- a-SiO2 with 4.1 OH/nm², reaction O-H* + O-Sn(NMe2)3* → (O)2Sn(NMe2)2* + HNMe2 (later ligand exchange; following O-H* + Sn(NMe2)4 → O-Sn(NMe2)3* + HNMe2; the grafted Sn is bonded to one O of the surface), surface cell area 1.45 nm²: r2SCAN+rVV10 (remark: one patch of a glass that a learned potential made) d(Sn-O) of the new bond, product 2.01 Å
- β-Si3N4(0001) with 6.0 NH2 and 6.0 NH per nm², etch step (*N)2SnF2 + H2O(g) → (*N)SnF2(OH) + *NH (H2O breaking the Sn-N back bond; once the site has reacted with 1 HF; Sn in place of the reacting Si atom; the site also has a dative bond to *NH2), 1.50 nm² cell: r2SCAN+rVV10 d(Sn–O) of the new bond in the product 1.97 Å, d(N–H) of the new bond in the product 1.02 Å
- hydroxylated (0001) surface of wurtzite-type ZnO, bearing 5.6 bridging OH groups per square nanometre, reaction O-H* + Sn(tBu)(NMe2)3 → O-Sn(tBu)(NMe2)2* + HNMe2 (first ligand exchange), surface cell area 1.08 nm²: r2SCAN+rVV10 (remark: the polar slab has an unscreened field) d(Sn-O) of the new bond, product 1.98 Å
- a-InGaZnO4 with 6.9 OH/nm², reaction O-SnBr3* + H2O → O-SnBr2(OH)* + HBr (co-reactant's ligand exchange; following O-H* + SnBr4 → O-SnBr3* + HBr; the grafted Sn is bonded to two O of the surface), surface cell area 1.16 nm²: r2SCAN+rVV10 (remark: one patch of a glass that a learned potential made) d(Sn-O) of the new bond, product 1.96 Å